Simulation summary

| Formula | Symmetry | System | Functional | Remark | Result |
|---|---|---|---|---|---|
| NiSi2 | Fm-3m | free-standing 1.24 nm thick (111) film, 12 atomic layers, both faces Si-terminated and cut 0.78 Å above the next Ni layer, with 8 H atoms/nm² adsorbed in an ordered layer on the top face, 300 K, current along [10-1], by projection on atomic spheres | r²SCAN | - | relative contribution of atomic layer 12 from the top (silicon) to the ballistic conductance 9.2 % |
| NH2/H-terminated AlN(10-10) (one NH2 on each surface Al, one H on each surface N) | - | band of the N-C stretch of CH3 bonded to N (the 3rd highest in wavenumber of 3 such; 2 modes per cell) at the reacting site after the step N-H* + Hf(NEtMe)4 → N-Hf(NEtMe)3* + HNEtMe, 0.9 nm² cell | r²SCAN+rVV10 | not checked against measurements; noisy force constants; the product may have lower forms | surface-normal component of the infrared intensity per cell 4.1 km/mol |
| near-interfacial V_O defect with one H atom added, a-Al2O3 on a-InGaZn4O7 | - | 6.4 Å into the amorphous InGaZn4O7 from interface 1 | HSE | one site in one model; a lower structure may be missing; the passivant doesn't stay bonded at the defect; includes a wider rearrangement of the stack; not checked against measurements | binding energy (positive if bound) relative to interstitial H 6.9 Å into the amorphous InGaZn4O7, Fermi level at the VBM of amorphous InGaZn4O7 -0.03 eV; E_b (positive if bound) vs. interstitial H 6.9 Å into amorphous InGaZn4O7, E_F at mid-gap of amorphous InGaZn4O7 -0.03 eV |
| gas-phase reaction SiF3(NiPr2) → SiF3 + NiPr2 | - | - | CCSD(T)//PBE0-D3(BJ) | not checked against measurements | BDE_298 441.2 kJ/mol |
| loss of H⁻ from MoH2F4 on gas-phase electron attachment to leave neutral MoHF4 | - | - | CCSD(T)//ωB97X-D3(BJ) | not checked against measurements | minimum energy thermochemically required for the reaction at 0 K 0.87 eV |
| amorphous InGaZnO4 of low density (5.24 g/cm³) | - | O atom (bonded to 1 In and 3 Zn; 3.11 Å from the defect) at an O vacancy holding one H (charge -1; as H on metal; the missing O was bonded to 2 In and 2 Zn; nearest metals Zn at 2.1 Å, In at 2.2 Å, In at 2.3 Å, Zn at 2.3 Å and Ga at 3.4 Å) | r²SCAN | not checked against measurements; a learned potential made the glass; it may ionize in a larger cell; metals trap two of the electrons, and in HSE06 such forms are almost never as stable as charge +1; without the cell's charged background, about 0.2 eV higher per unit of positive charge; with the core hole its sign may differ | O 1s binding energy shift in the initial-state approximation, relative to the O mean in the pristine film 0.03 eV; defect-induced initial-state shift in the O 1s binding energy of the same atom 0.07 eV |
| gas-phase dissociative ionization e⁻ + InMe2(CF3) → InMe2 + CF3⁺ + 2 e⁻ | - | - | ωB97M-V//ωB97X-D3(BJ) | not checked against measurements | minimum energy thermochemically required for the reaction at 0 K 11.81 eV |
| In_Mo in free-standing monolayer 2H-MoSe2 | - | - | HSE | a charge is only barely stable; such values missed their lab check | (1+/0) level relative to the valence band maximum 0.03 eV; (1+/0) level's depth below the conduction band minimum 1.95 eV; (+1/0) charge transition level relative to the vacuum level -5.70 eV; (1-/2-) level relative to the valence band maximum 1.97 eV; (1-/2-) level's depth below the conduction band minimum 0.00 eV; (-1/-2) charge transition level relative to the vacuum level -3.75 eV |
| 2-atom Cu cluster on β-Si3N4(0001) with 6.0 Si-H and 6.0 NH per nm² | - | lowest form found, unreacted with the surface | GGA-PBEsol | the same calculation in r2SCAN+rVV10 missed its lab check | island binding energy per atom with respect to well-separated adatoms (> 0 if bound) 1.08 eV; dissociation energy for loss of one atom as an isolated adatom 2.16 eV; per-atom energy with the bulk metal as zero 2.05 eV; cohesive energy per atom of the adsorbed cluster, including its bonding to the surface, vs. free atoms (positive = bound) 2.02 eV |
| cubic Al (aluminum) | Fm-3m | self-supporting film (orientation (111), thickness 2.99 nm), 13 atomic layers | r²SCAN | this method missed its lab check on elements' work functions | Φ 4.08 eV |
| bare Mo(110) surface | - | C atom (in C2H6N; bonded to 3 H and N; one of 2 alike) of the adsorbed product of the step SiMe3(NMe2) → SiMe3* + NMe2*, coverage 0.89 per nm² | RPBE ΔSCF on r²SCAN+rVV10 geometries | not checked against measurements; the product may have lower forms | C 1s core-level shift vs. C bound to 3 H and N in gas-phase DMATMS after adding the work function of the adsorbate-free surface -1.29 eV |
| orthorhombic Si2N2O (disilicon dinitride oxide) | Cmc21 | V(N)–H(i) center, charge +1, spin 1/2, about C1 symmetry, nucleus: Si with 1 O at 1.60 Å and 2 N at 1.69 to 1.71 Å, with the most spin | PBEsol on HSE06 geometries | this charge is never the stable one | Voronoi spin population of the atom 0.237 electrons |
| Al(N(CH3)2)3/IrAl(110) (Al/Ir-terminated) | - | - | rev-vdW-DF2 | - | nearest-neighbour Al_ads–Ir_surf distance 2.47 angstrom; shortest bond from adsorbate Al to surface Al 2.95 angstrom; nearest-neighbour N_ads–Al_surf distance 2.04 angstrom; d_max(Al-N) within the adsorbate 2.01 angstrom; d_max(C-N) within the adsorbate 1.49 angstrom |
| Y–Cs pair (neutral atoms, isolated) | - | lowest electronic state found, spin-unrestricted | scalar-relativistic r²SCAN | - | total spin squared ⟨S²⟩ at an interatomic distance of 1.4 Å 6.01; total spin squared ⟨S²⟩ at an interatomic distance of 1.5 Å 1.01; total spin squared ⟨S²⟩ at an interatomic distance of 1.6 Å 1.01; total spin squared ⟨S²⟩ at an interatomic distance of 1.8 Å 2.20; total spin squared ⟨S²⟩ at an interatomic distance of 2 Å 2.05; total spin squared ⟨S²⟩ at an interatomic distance of 2.2 Å 2.04 |
| dissociation of adsorbed CH2C(CH)C(CH2)CH2 into CH2C(C)C(CH2)CH2* and H* on Al-terminated RuAl(100) | - | - | rev-vdW-DF2 | not checked against measurements | energy change of the surface reaction, each species adsorbed on its own 0.66 eV |
| amorphous TiO2 with 4.1 OH/nm² | - | reaction C3H9Si* + H2 → C3H10Si + H* at a full inhibitor layer of (dimethylamino)trimethylsilane (bound by SiMe3(NMe2) + H* → SiC3H9* + C2H7N; 3.4 per nm²), 1.46 nm² cell, gas at 10 Pa | transition-state theory on optB88-vdW//r²SCAN+rVV10 | r2SCAN+rVV10 missed its lab check on layers' densities and losses; one patch of a glass that a learned potential made; with estimated vibrations | common logarithm of the net per-site reaction rate in s⁻¹ at 150 °C, competition from other reactions ignored -23.5; common logarithm of the net per-site reaction rate in s⁻¹ at 250 °C, competition from other reactions ignored -18.6; common logarithm of the net per-site reaction rate in s⁻¹ at 350 °C, competition from other reactions ignored -15.2; common logarithm of the net per-site reaction rate in s⁻¹ at 450 °C, competition from other reactions ignored -12.7 |
| HBr adsorbed on bare InP(110) | - | coverage 0.68 per nm², intact | r²SCAN+rVV10 | this method missed its lab check; at best metastable, as a reacted form is lower in r2SCAN+rVV10 | E_ads (negative for stable adsorption) -0.43 eV |
| B–Cl pair (neutral atoms, isolated) | - | lowest electronic state found, relative to the separate atoms | scalar-relativistic MP2 | not checked against measurements | potential energy of interaction with the atoms 0.3 Å apart 923.4 eV; potential energy of interaction with the atoms 0.35 Å apart 642.1 eV; potential energy of interaction with the atoms 0.4 Å apart 458.4 eV; potential energy of interaction with the atoms 0.45 Å apart 336.3 eV; potential energy of interaction with the atoms 0.5 Å apart 253.6 eV; potential energy of interaction with the atoms 0.6 Å apart 155.9 eV |
| reaction CCHCH2CHCCHCH2CO* + O* → CCHCH2CHCCCH2CO* + OH* on the Ir(111) surface | - | - | r²SCAN+rVV10//rev-vdW-DF2 | not checked against measurements | energy change of the surface reaction, each species adsorbed on its own 0.28 eV |
| TiN(111) covered by a complete O layer continuing the N sublattice, with H on one third of the O atoms | - | full inhibitor layer of butylphosphonic acid (bound by BuPO3H2 → BuPO3H2*), 1.62 nm² cell, 4.9 molecules per nm² | rev-vdW-DF2//r²SCAN+rVV10 | r2SCAN+rVV10 missed its lab check on layers' densities and losses | mean reaction energy, ΔE_rxn, per molecule -1.67 eV; re-adsorption reaction energy of the least strongly bound molecule -1.36 eV |
| hcp Co | P63/mmc | Au on Co's site | RPBE | this method missed its lab check | formation energy change ΔE_form for a -1.5% hydrostatic change in cell volume 146 meV; formation energy change ΔE_form for a +1.5% hydrostatic change in cell volume -139 meV; E_f(ε) − E_f(0) for biaxial strain ε = -2% in the (001) plane 312 meV; E_f(ε) − E_f(0) for biaxial strain ε = +2% in the (001) plane -278 meV; formation energy change ΔE_form (uniaxial stress ∥ [100], -1% strain) 43 meV; formation energy change ΔE_form (uniaxial stress ∥ [100], +1% strain) -39 meV |
| a free-standing (101) film of 6 cation layers cut from rutile (P42/mnm) SnO2 | - | with 1 NH3 taken up on each face per 27 Å² cell | r²SCAN on r²SCAN+rVV10 geometries | not checked against measurements; sensitive to the arrangement of H | absolute difference in E_vac between the top and bottom surfaces 0.00 eV |
| decomposition of surface-bound WHCl4 to surface-bound WCl4 and hydrogen adatom on W(110) | - | - | rev-vdW-DF2 | - | W-H bond length in the transition state (breaking bond) 2.42 angstrom; transition-state imaginary-mode wavenumber with immobile slab atoms, sign dropped 688 cm⁻¹; transition-state net Bader charge of the adsorbate -1.47 e; ΔZPE‡ (forward) -0.08 eV |
| gas-phase reaction MoI4 → MoI3 + I | - | - | r²SCAN-D4//PBE0-D3(BJ) | not checked against measurements | molar reaction enthalpy at 298 K 237.3 kJ/mol |
| CaF2 | Fm-3m | Sn on Ca's site | G₀W₀@r²SCAN + r²SCAN relaxation energies | an unsure finite-size correction; the host's gap may be too narrow; not converged with the cell's size; not checked against measurements | (2-/3-) level relative to the valence band maximum 9.94 eV; (3-/4-) level relative to the valence band maximum 10.68 eV |
| gaseous Ti(NEtMe)4 | - | name: tetrakis(ethylmethylamido)titanium | ωB97M-V//ωB97X-D3(BJ) | - | Ti 3d weight in the excess-electron MO of the relaxed anion 91 %; root-mean-square (RMS) radius of the orbital occupied by the extra electron in the geometry-optimized anion 1.2 angstrom |
| hydrogen-covered silicon (110) surface | - | reaction SiHCl3(g) + H* → SiHCl2* + HCl(g) (exchange with a surface group; the two bonds swap partners) at a surface Si atom, 1.25 nm² cell | HSE06-D3(BJ)//r²SCAN+rVV10 | not checked against measurements | E_ads of the unreacted molecule (negative = bound) -0.38 eV; reaction energy with both reactants and products at infinite separation 0.56 eV; ΔE_rxn from the separated reactants to the adsorbed products, prior to desorption 0.30 eV; energy needed to release the adsorbed product into the gas phase 0.25 eV |
| tetragonal Hf9Ni11 | I4/m | r2SCAN structure | r²SCAN + Boltzmann transport with a constant mean free path | not checked against measurements | transverse Lorentz-force magnetoresistance Δρ/ρ (mean over three axes, B × MFP = 100 T nm) 4.5 %; transverse Lorentz-force magnetoresistance Δρ/ρ (mean over three axes, B × MFP = 1000 T nm) 110 %; three-axis-averaged longitudinal orbital magnetoresistance at Bλ = 100 T·nm 2.1 %; three-axis-averaged longitudinal orbital magnetoresistance at Bλ = 1000 T·nm 34 % |
| aqueous cleavage of the Si-O bond of SiF2-O in the ring SiF2O(SiH2O)4 (a cluster model of SiO2) by water | - | 3 further explicit waters, in pure water, an alternative to the lowest path found, associative path | PBE0-D3(BJ)/SMD//B3LYP-D4 | this method missed its lab check | Gibbs free energy of activation ΔG‡ at 25 °C for the greatest climb from the reactants or any previously reached minimum 41.9 kJ/mol |
| fragmentation of surface-bound Mo(NH2)(CO)3 into surface-bound Mo(NH2)(CO)2 and CO on the (001) face of beta-Mo2N terminated by molybdenum and nitrogen | - | - | harmonic transition-state theory on r²SCAN+rVV10//rev-vdW-DF2 | the same calculation in rev-vdW-DF2 missed its lab check on barriers; the surface itself rearranges | log10 k_b (s⁻¹ per site, unit coverages) at 300 °C 3.0 |
| gaseous RhO(acac) | - | acac: acetylacetonate | PW6B95-D3(BJ)//ωB97X-D3(BJ) | the singlet is spin-contaminated, so the true gap may be twice this | singlet–triplet gap (E_S − E_T) 24.8 kJ/mol |
| gaseous Mo(CO)(CNMe) | - | name: carbonyl(methyl isocyanide)molybdenum | r²SCAN-D4//ωB97X-D3(BJ) | a ground state's spin is unsure | electronic energy difference E(quintet) − E(triplet) 0.24 eV |